{"formula": "Sr3Ir4Sn4", "sg": "I-43m", "xc": "r2SCAN", "mean Sr on-site force constant [N/m]": 61, "mean Ir on-site force constant [N/m]": 184, "mean Sn on-site force constant [N/m]": 166}
{"formula": "tetragonal In5AgSe4S4", "sg": "P-42m", "xc": "r2SCAN+rVV10", "mean Ag on-site force constant [N/m]": 52, "mean In on-site force constant [N/m]": 149, "mean Se on-site force constant [N/m]": 123, "mean S on-site force constant [N/m]": 121}
{"formula": "rhombohedral titanium(IV) sulfate", "sg": "R3", "xc": "r2SCAN", "mean Ti on-site force constant [N/m]": 368, "mean S on-site force constant [N/m]": 1179, "mean O on-site force constant [N/m]": 368}
{"formula": "tetragonal CaSrSb", "sg": "I4/mmm", "xc": "r2SCAN+rVV10", "mean Sr on-site force constant [N/m]": 53, "mean Ca on-site force constant [N/m]": 65, "mean Sb on-site force constant [N/m]": 65}
{"formula": "tetragonal MnCu2AgS4", "sg": "I-42m", "xc": "r2SCAN", "mean Ag on-site force constant [N/m]": 58, "mean Cu on-site force constant [N/m]": 84, "mean Mn on-site force constant [N/m]": 182, "mean S on-site force constant [N/m]": 123}
{"formula": "chalcopyrite SnMgP2", "xc": "r2SCAN", "mean Mg on-site force constant [N/m]": 101, "mean Sn on-site force constant [N/m]": 186, "mean P on-site force constant [N/m]": 155}
{"formula": "orthorhombic YMgO4B", "sg": "Pnma", "xc": "r2SCAN", "mean Y on-site force constant [N/m]": 291, "mean Mg on-site force constant [N/m]": 137, "mean B on-site force constant [N/m]": 600, "mean O on-site force constant [N/m]": 283}
{"formula": "hexagonal Sn3Zn2O8", "sg": "P6_3mc", "xc": "r2SCAN", "mean Zn on-site force constant [N/m]": 131, "mean Sn on-site force constant [N/m]": 431, "mean O on-site force constant [N/m]": 215}